Calculated properties

| Formula | Space group | Case | Method | Remark | Substitution energy E_sub [eV] |
|---|---|---|---|---|---|
| strontium thallium tin chloride (SrTl₂SnCl₆) | #146 | Se_{Cl} (site 2 of 2), 1 out of 18 | GGA-PBEsol | - | 2.45 |
| francium sodium iodide (Fr₂Na₃I₅) | #12 | Ag_{Na} (6-fold site), 1 out of 9 | r²SCAN | - | 2.64 |
| Ba₄PoI₄ | #12 | S_{I} (5-fold site), 1 out of 12 | mBEEF | doubtful: it includes the strain energy of another functional's geometry | -1.44 |
| SnSiO₄ | #65 | Ge_{Si}, 1 out of 4 | HSE | - | 2.71 |
| Hf10VSnSb4 | C2 | Ta substituting for Hf (6-fold site), 1 in 20 | optB86b-vdW | doubtful: it includes the strain energy of another functional's geometry | 0.47 |
| BeP2 | C2/c | Au substituting for P (site 4 of 5), 1 in 32 | r²SCAN | - | 1.53 |
| LaMn2BSi2 | P4/mmm | Al substituting for Si, 1 in 8 | r2SCAN+rVV10 | doubtful | 0.32 |
| CuSeO4 | C2/c | Ta substituting for Se, 1 in 6 | r²SCAN | - | -5.85 |